* Na₂PtSe₂ in C2/m, #12: r²SCAN+rVV10 magnetization M 0.00 μB per atom